First-principles data

| compound | case | method | remark | E$_{B}$(Hf 4f7/2) − E$_{B}$(substrate Hf 4f7/2) [eV] |
|---|---|---|---|---|
| bare, unpassivated ($\bar{1}$11) surface of the monoclinic polymorph of HfO$_{2}$ | surface Hf atom (bonded to 6 O, and to F of the adsorbate; 1.4 Å below the adsorbate-free surface's top heavy atom; one of 2 alike) beside intact adsorbed SiF4, coverage 0.76 per nm² | PBEsol ΔSCF on r²SCAN+rVV10 geometries | its lab check passed, but had no case like this; at best metastable, as a reacted form is lower; less sure for a transition metal in a compound | 0.22 |